First-principles data

* CaMoSiO5 (C2/c), substitutional Al impurity at the Si site (Al_Si), 1/4 substitution: r2SCAN a-axis length 6.660 angstrom, b lattice parameter 8.826 angstrom, c 7.205 angstrom, average distance from the impurity site to the 4 nearest atoms 1.754 angstrom, volumetric strain based on volume per atom 0.138 %
* ScTi2Fe3 (P4/mmm): r2SCAN a-axis length 2.976 angstrom, c 9.037 angstrom
* SrAgTeF (P4/nmm), substitutional Sb impurity at the Te site (Sb_Te), 1/8 substitution: r2SCAN a-axis length 4.320 angstrom, c 9.755 angstrom, average distance from the impurity site to the 4 nearest atoms 2.798 angstrom, volumetric strain based on volume per atom 0.090 %
* SnGe2STe2 (P3m1): r2SCAN a-axis length 4.153 angstrom, c 10.94 angstrom